Simulation summary

Germanium-site gallium (Ga(Ge)) in Sc2GeTe4 (space group C2/m) (under the most favorable growth conditions for the defect) was studied in r²SCAN+rVV10 with HSE06 band edges, where its formation energy ΔE_f with the Fermi level at the center of the bandgap equals 0.62 eV.
Lutetium-site promethium (Pm(Lu)) in LuTlTe2 (space group R-3m) (under the most favorable growth conditions for the defect) was studied in r²SCAN+rVV10 with HSE06 band edges, where its formation energy ΔE_f with the Fermi level at the center of the bandgap equals 0.09 eV.
Within r²SCAN+rVV10 with HSE06 band edges, Mg on Zn's site in Mg2CdZnSe4 (space group I-42m) (in the growth that favours it most) is found to have a formation energy ΔE_f with the Fermi level at the center of the bandgap of -0.01 eV.
Within r²SCAN with HSE06 band edges, strontium-site lithium (Li(Sr)) in Ga4Sr3O9 (space group P-1) (2i site at (0.06, 0.05, 0.19), under the growth conditions most favorable for the defect) is found to have a formation energy ΔE_f with the Fermi level at the center of the bandgap of 1.87 eV.